Computed values

Calculations on the recoil ejection of SiHF from the surface of (2×1)-reconstructed Si<sub>0.5</sub>Ge<sub>0.5</sub>(100) surface with one H bonded to each dimer atom and 3.3 HF per nm² added afterward (T = 0 K, supercell area 1.22 nm², one trajectory following a 5.479 eV outward normal recoil of the whole SiHF species, with its Si atom 3.13 Å deeper than the topmost atom and 2 Si–Ge bonds to the surface) with r2SCAN molecular dynamics yield a strongest force attracting the SiHF species back towards the surface of 3.22 eV/Å, an upward displacement of the SiHF at maximum restoring force of 0.950 Å, a polar ejection angle θ of SiHF at the moment of escape of 32 degrees, a lateral kinetic energy of SiHF as it clears the surface of 0.06 eV, a rotation-vibration kinetic energy of the SiHF fragment as it breaks free of the surface of 0.42 eV and a substrate kinetic energy as SiHF escapes from the surface of 0.58 eV.